Within PET-OMAD-S (machine-learned potential), the YNbN2 (010) surface [Pnma, No. 62] (slab thickness = 8.1 Å) is found to have a surface energy of 2.0 J/m².
the Mg2AuSn (110) surface [P4/mmm, No. 123] (slab thickness = 13.8 Å) was studied in r²SCAN, where its surface energy equals 0.7 J/m².
the RhSn4 (001) surface [I41/acd, No. 142] (slab thickness = 17.4 Å) was studied in HSE06 (remark: doubtful: it includes the strain energy of another functional's geometry), where its surface energy equals 0.6 J/m².
the TaO (110) surface [Pm-3m, No. 221] (slab thickness = 9.9 Å) was studied in SevenNet-l3i5 (machine-learned potential), where its surface energy equals 2.5 J/m².
the TiNbO4 (110) surface [I41md, No. 109] (slab thickness = 9.4 Å) was studied in SevenNet-l3i5 (machine-learned potential), where its surface energy equals 0.7 J/m².
Within HSE06, the PtAu5Ag4 (101) surface [P4/mmm, No. 123] (slab thickness = 11.3 Å) (remark: doubtful: it includes the strain energy of another functional's geometry) is found to have a surface energy of 1.0 J/m².
the Fe3Co2 (101) surface [P4/mmm, No. 123] (slab thickness = 11.0 Å) was studied in SevenNet-l3i5 (machine-learned potential), where its surface energy equals 2.8 J/m².
Within HSE06, the (001) surface of ScCuGa2 [Cmcm] (9.5 Å film) (remark: doubtful: it includes the strain energy of another functional's geometry) is found to have a surface energy of 1.7 J/m².
Within SevenNet-l3i5 (machine-learned potential), the LaIrIn2 (001) surface [Cmcm, No. 63] (slab thickness = 16.3 Å) is found to have a surface energy of 0.7 J/m².
Within PBEsol, the In5PAs4 (100) surface [Imm2, No. 44] (slab thickness = 8.5 Å) is found to have a surface energy of 0.6 J/m².
Within r²SCAN, the Sr2TiO3F2 (100) surface [P4/nmm, No. 129] (slab thickness = 9.4 Å) is found to have a surface energy of 0.8 J/m².
the CaSn2Te3 (100) surface [Immm, No. 71] (slab thickness = 11.2 Å) was studied in HSE06 (remark: doubtful), where its surface energy equals 0.4 J/m².
Within PBEsol, the LaAuGaAl2 (100) surface [Imm2, No. 44] (slab thickness = 6.5 Å) is found to have a surface energy of 1.3 J/m².
the Sc2RhGa3 (10-10) surface [P63/mmc, No. 194] (slab thickness = 13.6 Å) was studied in HSE06 (remark: doubtful: it includes the strain energy of another functional's geometry), where its surface energy equals 1.4 J/m².
Within r2SCAN+rVV10+SOC, the La2AlSi (010) surface [Pmc21, No. 26] (slab thickness = 12.1 Å) is found to have a surface energy of 1.3 J/m².
the ZrO2 (110) surface [Pca21, No. 29] (slab thickness = 10.9 Å) was studied in HSE06, where its surface energy equals 1.5 J/m². Experiment gives ZrO2 (monoclinic, P21/c) a mean surface energy of 3.4 J/m² (surface enthalpy, anhydrous surface, averaged over facets, calorimetry on nanoparticles).